Simulation summary

We ran r2SCAN on r2SCAN+rVV10 geometries on wurtzite Al0.917In0.083N, 180° domain wall, (11-20) wall plane (armchair inversion domain wall, one random 240-site supercell) (remark: not checked against measurements) and found that its domain wall energy is 275 mJ/m² and its average activation energy per unit wall area for moving a flat domain wall by one step is 314 mJ/m².
We ran rev-vdW-DF2 on r2SCAN+rVV10 geometries on one Kr atom in SiO2 (amorphous, low density) (single-cell bottleneck in a ring containing 9 silicon and 9 oxygen atoms, center-to-nearest-atom distance 2.76 Å in the pristine glass, closest approach 2.98 Å between Kr and O) (remark: not checked against measurements; the glass is a bond-switching model) and found that its E_TS − E_gas for permeation (TS: highest point of the easiest path through the glass, gas: free-gas reference state) is 0.10 eV and its overall diffusion barrier along the optimal minimum-energy path (MEP) through the glass, referenced to the lowest-energy site is 0.37 eV.
When boron segregated at the Ru(0001)∥O-terminated α-quartz SiO2(0001) coincidence interface (one solute per 0.82 nm² of interface, lattice-matched at 13:4 surface cells with a 13.9° twist, mismatch strain of -0.9% and -0.9% taken up by SiO2) is calculated with DFT-r2SCAN (remark: this method missed its lab check; an idealized interface, with no sites tried inside the SiO2; the fracture surfaces are metastable; the bare oxygen-rich face may have a lower form), the ΔW_sep per solute atom (Rice-Wang), solute on the Ru fracture surface, negative for embrittlement is 1.74 eV and the change in the Griffith work of interfacial separation due to the solute (solute on the Ru fracture surface) is 0.34 J/m².
When P on O's site in InGaZnO4 (P2/m) (with its cations ordered, on the O site with 3 In + 1 Zn neighbours at a mean 2.12 Å, net spin 0 μB at charge +7 and 1 μB at charge +6, in a metastable form at charge +6) is calculated with DD-r2SCAN (remark: it has rearranged away from the named sites; one charge is never the lowest (negative U); an unsure charge correction; such values missed their lab check), the lattice relaxation energy in charge state +7, starting from the relaxed structure of charge state +6 is 1.34 eV, the mean number of phonons emitted (Huang–Rhys factor) on relaxing in charge state +7 from the charge +6 geometry is 64, the ħω_eff, charge state q = +7, along the +7/+6 configuration coordinate is 18 meV, the ħω_eff, charge state q = +6, along the +7/+6 configuration coordinate is 18 meV and the emission FWHM at 0 K for hole capture in charge state +6 is 0.46 eV.
When V_{Si} in β-silicon nitride (charge -3, spin 1/2, about Cs symmetry, nucleus: N with 2 Si at 1.66 Å, 2.64 Å from the atom with the most spin) is calculated with r2SCAN on HSE06 geometries (remark: in a test radical the isotropic part was over 25% off the all-electron value), the isotropic hyperfine parameter A_iso of ¹⁴N is 43.7 MHz and the ¹⁴N anisotropic hyperfine constant b (A∥ = a + 2b) is 7.19 MHz.
When the elementary step CHCF* + * → CCF* + H* on Ir(111) is calculated with RPBE//rev-vdW-DF2, the activation barrier relative to the adsorbed reactant is 1.53 eV and the transition-state energy referenced to the vapor-phase reactant is -1.41 eV.
When V_{Ga}–O_{P} in gallium phosphide (ground-state structure at each charge state q) is calculated with DD-r2SCAN (remark: not checked against measurements), the V_rel (q = -1, E_F = VBM) is -22.3 Å3, the trace of the relaxation volume tensor for q = -1, E_F at the CBM is -19.4 Å3, the biaxial strain coefficient of the defect formation energy ((001) plane, tensile positive), lowest value over all orientations, charge state -1, Fermi energy at the valence-band edge is 113 meV/%, the (dE_f/dε_∥)_max over orientations, (001) biaxial strain, tension positive, q = -1, E_F = E_VBM is 160 meV/%, the minimum ∂E_form/∂ε over orientations, uniaxial tension along [110] with lateral relaxation, charge state -1, Fermi level at E_v is 29 meV/% and the max. dE_f/dε over orientations (uniaxial stress ∥ [110], tensile ε > 0, q = -1, E_F = E_VBM) is 128 meV/%.
When a freestanding HfO2 membrane with (100) faces and 8 cation layers, derived from the tetragonal P42/nmc polymorph (indexing cell: 3.6 × 3.6 × 5.2 Å, surface substitution: O → 2 Cl, count on each face: 1 per 37 Å² cell) is calculated with r2SCAN+rVV10 (remark: not checked against measurements), the bulk energy of the parent phase with respect to monoclinic P21/c bulk is 127.8 meV per cation.
When the reaction Mo(NtBu)2(NMe2)2 → Mo(NtBu)2(NMe2)* + NMe2* (Mo(NtBu)2(NMe2)2 = bis(tert-butylimido)bis(dimethylamido)molybdenum) on clean Mo(110) (1.54 nm² supercell) is calculated with r2SCAN+rVV10, the Bader charge of the reacting N atom at the transition state is -1.18 e.
We ran DFT (LDA) on wurtzite AlN with Ca on 16.7% of the cation sites and Zr on 16.7% of the cation sites ((0001) film at +1% biaxial strain, one quasi-random Al32Ca8Zr8N48 cell) (remark: not checked against measurements) and found that its ε_⊥(0) relative to c at fixed strain is 10.77 and its ε_33^S (static) is 14.22.
We ran PBEsol on r2SCAN geometries on Si on Pt's site at the top of the slip by 1/6[11-2] on (111) in Pt (Fm-3m) (remark: not checked against measurements) and found that its E_seg at the site nearest the fault plane, negative for binding is 0.090 eV.
When the reaction PH3(g) + H* → PH2* + H2(g) (exchange with a surface group; the two bonds swap partners) at a surface Si atom that is rebonded to a step on H-covered Si(001)-2×1 with rebonded SB steps (4.73 nm² surface cell) is calculated with r2SCAN+rVV10, the d(P–Si) at the TS (bond formed) is 2.33 Å, the R(H-H) in the transition-state geometry, new bond is 1.25 Å, the d(P–H) at the TS (bond cleaved) is 1.54 Å, the d(Si–H) at the TS (bond cleaved) is 1.79 Å and the lower-bound estimate of the transition structure's imaginary frequency is 1373 cm⁻¹.
When SiH4 adsorbed on hydroxylated β-Ga2O3(010), with 5.8 terminal OH and 5.8 bridging OH per nm² (coverage 0.73 per nm², intact) is calculated with r2SCAN+rVV10 (remark: not checked against measurements), the adsorption energy (negative if bound) is -0.35 eV.
When the reaction C4H10O3P* + H2O → BuPO3H2 + OH* at a full inhibitor layer of butylphosphonic acid (bound by BuPO3H2 + OH* → PC4H10O3* + H2O; 5.6 per nm²) on Cu2O(100) with 5.6 bridging OH per nm² (a model of copper's native oxide) (1.43 nm² cell) is calculated with rev-vdW-DF2//r2SCAN+rVV10 (remark: r2SCAN+rVV10 missed its lab check on layers' densities and losses; a higher saddle may lie on the way), the surface reaction barrier starting from the adsorbed state is 1.36 eV and the apparent activation energy relative to the separated reactants is 1.24 eV.
When Ir(C2H4)* dissociation to Ir* + C2H4* over Al/Ir-terminated IrAl(110) is calculated with optB88-vdW//rev-vdW-DF2 (remark: the same calculation in rev-vdW-DF2 missed its lab check; no saddle was found on the path), the barrier along the proposed path, relative to the adsorbed reactant is 1.11 eV.
We ran harmonic transition-state theory on RPBE//rev-vdW-DF2 on Al(N(CH3)2)Br* → AlBr* + N(CH3)2* on the Al-terminated γ-TiAl(110) surface and found that its base-10 logarithm of the forward reaction rate constant in s⁻¹ at 200 °C is 4.5, its base-10 logarithm of the forward reaction rate constant in s⁻¹ at 300 °C is 6.0, its base-10 logarithm of the forward reaction rate constant in s⁻¹ at 400 °C is 7.1 and its 300 °C reverse rate constant per site at unit coverages, log10(k/s⁻¹) is 9.3.